Simulation summary

Formula & Symmetry & System & Method & Remark & Result \\
\hline
indium gallium oxide (amorphous, 1 In per 5 Ga) & - & O atom (bonded to 3 Ga at 1.85 to 2.06 Å), defect-free quenched configuration #6 & HSE06 on r2SCAN geometries & such values missed their lab check; a learned potential made the glass & quadrupole coupling C_Q of ¹⁷O 5.23 MHz \\
monoclinic HfO2(001) on amorphous SiO2 & - & Hf atom (bonded to 5 O at 1.94 to 2.21 Å; 2.7 Å from the defect's centre; 1.3 Å into the monoclinic HfO2 from the interface) at interstitial H (charge +1; 0.5 Å into the amorphous SiO2 from the interface) in a stack & PBEsol ΔSCF on HSE06 geometries & atoms' shifts narrowly missed their lab check; one small model of the interface; the frozen core made Hf's shifts 21% too large in test molecules & core-level Hf 4f binding-energy shift (relative to the mean line inside the monoclinic HfO2 without the defect) 0.96 eV; initial-state part of the Hf 4f shift (relative to the mean line inside the monoclinic HfO2 without the defect) 0.76 eV; final-state (screening) part of the Hf 4f shift (relative to the mean line inside the monoclinic HfO2 without the defect) 0.20 eV \\
anatase TiO$_{2}$(001) ALD starting surface with 4.7 terminal hydroxyls (OH) per nm² & - & reaction (O)2Ti(NMe2)2* + H2O → (O)2Ti(NMe2)(OH)* + HNMe2 (co-reactant's ligand exchange; following O-H* + Ti(NMe2)4 → O-Ti(NMe2)3* + HNMe2 and then O-H* + O-Ti(NMe2)3* → (O)2Ti(NMe2)2* + HNMe2; the grafted Ti is bonded to two O of the surface), 1.28 nm² surface cell & r2SCAN+rVV10 & the starting fragment isn't quite the equation's & zero-point correction to the transition-state energy (relative to the separated reactants) 0.07 eV; zero-point correction to the reaction energy (from the separated reactants to the separated products) 0.04 eV \\
diffusion of the N self-interstitial along the (10-11) twin boundary in WC-type TaN & - & - & r2SCAN meta-GGA & not checked against measurements & migration barrier (along [1-210]) 2.62 eV; migration barrier (along [10-1-2]) 2.92 eV; migration barrier in the easiest direction minus the bulk's -0.07 eV; migration barrier in the easiest direction minus the bulk's, plus the segregation energy -3.97 eV \\
the gas-phase oxidative addition Ir(Me-amd)(CO)2 + SiH2Cl2 → Ir(Me-amd)(SiH2Cl)Cl(CO)2 & - & Me-amd: N,N'-dimethylacetamidinate & r2SCAN-D4//ωB97X-D3(BJ) & the same calculation in ωB97M-V missed its lab check on activation energies & activation enthalpy at 298 K (from separated reactants, singlet path) 57.8 kJ/mol \\
germanium dangling bond with two Ge neighbors and one O neighbor, near the interface between Ge(001) and HfO$_{2}$ & - & 0.4 Å into the Ge from interface 2, the lower (001) face of Ge against HfO2, total charge 0, reaction: Ge-H + H2O → Ge-OH + H2 & HSE06 hybrid DFT & one path at one site in one model; an end point may not be fully relaxed; may include a change elsewhere in the stack; the path dips below its start; not checked against measurements & energy of the initial state relative to the neutral passivated site alone and H2O in the gas 0.13 eV \\
cubic Rh (metallic rhodium) & Fm$\bar{3}$m & randomly distributed substitutional Ge on Rh sites, 12.0 for every 100 atomic sites of the perfect crystal & DFT (PBEsol) & - & typical distance from Ge to the nearest Ge 2.97 Å; typical distance from Ge to the nearest Rh 2.57 Å; typical distance from Rh to the nearest Rh 2.64 Å \\
W(110) (clean surface) & - & surface W atom (bonded to 10 W, and to O and C of the adsorbate; 0.1 Å above the adsorbate-free surface's top heavy atom; one of 2 alike) beside intact adsorbed tricarbonyl(1,3-cyclohexadiene)ruthenium, 0.88 nm⁻² coverage & RPBE ΔSCF on r2SCAN+rVV10 geometries & its lab check passed, but had no case like this; partly dissociated, with a bond stretched by over 18% & core-level W 4f7/2 binding energy (from the Fermi level, calibrated to one measured line) 31.57 eV; core-level W 4f7/2 binding-energy shift (relative to the substrate's own line) 0.18 eV \\
OH-terminated α-cristobalite SiO$_{2}$(101) bearing 4.9 single Si–OH groups per square nanometer & - & F atom (in HF, which has no bond to the surface; bonded to H; accepting 2 H bonds from O, donating an H bond to O) of reacted atomic F (turned into HF (with H from the slab, with no bond to the surface)), 0.61 nm⁻² coverage & HSE06 ΔSCF on r2SCAN+rVV10 geometries & not checked against measurements; other products may be lower; less sure, as electrons probably drifted into a level that the hole pulls down & core-level F 1s binding-energy shift (relative to F bonded to H in gaseous HF) -1.77 eV \\
hexagonal NbSi$_{2}$ (niobium disilicide) & P6$_{2}$22 & $\mathrm{Pt_{Si}}$ defect & PBEsol on r2SCAN geometries & not checked against measurements & solution energy (against bulk Pt and bulk Si) 0.97 eV \\
amorphous In2O3 & - & O atom (bonded to 3 In at 2.06 to 2.18 Å), defect-free, quenched sample 5 & HSE06 on r2SCAN geometries & such values missed their lab check; a learned potential made the glass & quadrupole coupling C_Q of ¹⁷O 4.37 MHz \\
Zr_Al substitution at the CSL Σ5 (310)[001] symmetric tilt boundary in θ CuAl$_{2}$ & - & areal solute density 1/0.91 nm⁻² & RPBE & not checked against measurements & Rice-Wang change in the work of separation per solute atom (negative if embrittling) (solute at its most stable site on either fracture surface) 0.24 eV \\
MgF2 & P42/mnm & rutile-type structure, in shear on (110) along [001], other stresses relaxed & r2SCAN meta-GGA & - & distance between the Mg-F neighbours that the load stretches most (at 17.5% shear strain) 2.041 Å; distance between the Mg-F neighbours that the load stretches most (at 21% shear strain) 2.079 Å; distance between the Mg-F neighbours that the load stretches most (at 24.5% shear strain) 2.134 Å; distance between the Mg-F neighbours that the load stretches most (at 28% shear strain) 2.205 Å \\
In-Ga-Zn oxide (amorphous, 5:1:6 metal atomic ratio) & - & O atom (bonded to 2 In and 2 Zn at 1.97 to 2.31 Å), defect-free quenched configuration #5 & HSE06 on r2SCAN geometries & such values missed their lab check; a learned potential made the glass & quadrupole coupling C_Q of ¹⁷O -2.70 MHz \\
amorphous In-Ga-Zn oxide (In:Ga:Zn = 4:1:1) & - & In atom (bonded to 5 O at 2.06 to 2.41 Å), defect-free, quenched sample 5 & r2SCAN meta-GGA & such values missed their lab check, which had only other elements; a learned potential made the glass; the sign means little, as η is near 1 & quadrupole coupling C_Q of ¹¹⁵In 206 MHz; field-gradient asymmetry η 0.93 \\
amorphous In-Zn oxide (In:Zn = 1:2) & - & O atom (bonded to 1 In and 3 Zn; 2.74 Å from the defect) at interstitial H (charge -1; as H on metal; nearest metals Zn at 1.6 Å, In at 2.2 Å, Zn at 2.4 Å, In at 3.1 Å and Zn at 3.1 Å) & LAK on r2SCAN geometries & such values missed their lab check; a learned potential made the glass; usually not the lowest form at this charge & quadrupole coupling C_Q of ¹⁷O -2.35 MHz \\
amorphous InGaZnO$_{4}$ surface carrying 6.9 × 10¹⁴ OH/cm² & - & band of the bend of OH bonded to Ga and In (mixed with the Ga-O stretch of OH bonded to Ga and In; the lower in wavenumber of 2 such; one mode per cell) at the reacting site after the step O-MoO2Cl* + H2O → O-MoO2(OH)* + HCl (earlier: MoO2Cl2 binds at O-H and loses Cl as HCl), cell area 1.2 nm² & rev-vdW-DF2 & such values missed their lab check in r2SCAN+rVV10; one small patch, and a learned potential made the glass; the product may have lower forms & harmonic wavenumber 590 cm-1 \\
wurtzite ZnO in which Li replaces 4.17% of the cations and 2.08% of the O sites are left vacant for charge compensation & - & no applied stress, one SQS realization with cell contents Zn$_{46}$Li$_{2}$O$_{47}$ & HSE06 on r2SCAN+rVV10 geometries & this method missed its lab check & theoretical band gap (counting any defect levels) 2.51 eV \\
wurtzite beryllia & - & ($\mathrm{Li_{Be}}$–$\mathrm{H_{i}}$) defect complex, most stable geometry for each charge state & HSE06 hybrid DFT & not checked against measurements & relaxation volume (charge 0) 6.9 Å³; slope of the formation energy with tensile biaxial strain in the (001) plane (charge 0) -183 meV/%; slope of the formation energy with tensile strain under uniaxial stress along [100] (charge 0, minimum over orientations) -73 meV/%; slope of the formation energy with tensile strain under uniaxial stress along [100] (charge 0, maximum over orientations) -66 meV/% \\
gallium zinc oxide (amorphous, 1 Ga per 1 Zn) & - & Zn atom (bonded to 4 O at 1.88 to 2.28 Å), defect-free quenched configuration #4 & r2SCAN meta-GGA & such values missed their lab check; a learned potential made the glass & quadrupole coupling C_Q of ⁶⁷Zn 35.3 MHz; field-gradient asymmetry η 0.35 \\
Si–N bond-breaking reaction of Si(NHSiH$_{3}$)(OH)$_{2}$-NHSiH$_{3}$ (a cluster representing silicon nitride) with F⁻ and NH$_{4}$⁺ in water & - & reactants plus 3 explicit H2O, preformed etchant complex conc. 1 M, associative mechanism & ωB97M-V/SMD//B3LYP-D4 & this method missed its lab check; ωB97M-V's Si-N barriers are far below those from measured etch rates & Gibbs energy barrier at 25 °C (largest rise from the reactants or any minimum reached first) 41.6 kJ/mol; log10 of the Eyring rate per bond in s⁻¹ (25 °C, 1 mol/L of preassociated etchant) 5.5 \\
AlN (aluminium nitride) & - & $\mathrm{Na_{Al}}$ defect, net spin moment: 2 μB for charge 0, 1 μB for charge -1, metastable defect configuration for charge -1 & HISS & from an extrapolated curve; such barriers missed their lab check, and real ones can be far lower & classical capture barrier from the configuration-coordinate curves (hole capture at charge -1) 0.33 eV \\
Hf at an Ti site in a-Ti$_{42}$Si$_{8}$N$_{50}$ & - & average over sites & r2SCAN meta-GGA & not checked against measurements; a learned potential made the glass; sites were chosen for an easy hop of the host's atom & binding energy to a neighbouring Ti vacancy (positive if they attract) 0.04 eV; barrier to hop into a neighbouring Ti vacancy 0.94 eV; activation energy of the vacancy hop relative to Ti's own (barrier difference less binding) -0.31 eV \\
hydroxylated m-ZrO$_{2}$($\bar{1}$11) slab with 4.5 bridge-bonded OH per nm² of surface & - & C atom (bonded to 3 H and C; C-C 1.53 Å) of intact adsorbed AlEt3, 0.75 nm⁻² coverage & HSE06 ΔSCF on r2SCAN+rVV10 geometries & its lab check passed, but had no case like this; a bond of the surface opens & core-level C 1s binding energy (from the vacuum level of the adsorbate-free surface, calibrated to one measured line) 289.29 eV \\